{"compound": "SiHF3* → SiHF2* + F* on Ru(0001)", "method": "harmonic transition-state theory on optB88-vdW//rev-vdW-DF2", "remark": "the same calculation in rev-vdW-DF2 missed its lab check on barriers; the path may rise further; it probably has a faster way to split; only an estimate, as no saddle converged", "log10 of the forward rate coefficient in s⁻¹ at 200 °C": 3.8, "log10 of the forward rate coefficient in s⁻¹ at 300 °C": 5.2, "log10 of the forward rate coefficient in s⁻¹ at 400 °C": 6.2, "log10 of the reverse rate constant in s⁻¹ at 300 °C, per site at unit coverages": 1.2, "base-10 logarithm of the reactive sticking coefficient at 300 °C": -7.6}
{"compound": "SiI2CH3* → SiICH3* + I* on Mo(110)", "method": "harmonic transition-state theory on rev-vdW-DF2", "remark": "this method missed its lab check on barriers; the saddle is mainly another motion than the bond's breaking; a reactant or product has no intact minimum; further bonds break past the saddle", "log10 of the forward rate coefficient in s⁻¹ at 200 °C": 11.8, "log10 of the forward rate coefficient in s⁻¹ at 300 °C": 11.9, "log10 of the forward rate coefficient in s⁻¹ at 400 °C": 11.9}